formula; system; theory; pre-kick H-O surface-attachment bond length [Å]; initial Bader charge of the H recoil atom [e]; average QTAIM charge of the O atoms directly bonded to it before the impulse [e]
aminated m-HfO2(001) (μ-NH2: 3.8 per nm², μ-OH: 3.8 per nm²); recoil ejection of H from the surface, PKA: H with 1 H–O bond to the surface, depth from topmost atom: 1.39 Å, direction: outward normal, cell: 1.06 nm², temperature: 0 K; r2SCAN; 1.00; 0.67; -1.37